DFT (PBEsol) predicts that AlGaPSb (Cc) (remark: doubtful) has a total (electronic + ionic) dielectric constant of 14.1.
HSE06 hybrid DFT gives ordered Mg0.5Zn0.5O (R-3m) (remark: doubtful: it includes the strain energy of another functional's geometry) a formation enthalpy of -2.14 eV atom⁻¹.